DFT results

formula, theory, remark, "HTS − H_reactants at 298 K, single step [kJ/mol]", molar entropy of activation for one step at 298 K and 1 bar [J/(mol K)]
gas-phase reaction NbH(OEt)4 → Nb(OEt)3 + EtOH, PBE0-D3(BJ), not checked against measurements; the saddle lies below the separated products, 197.5, 10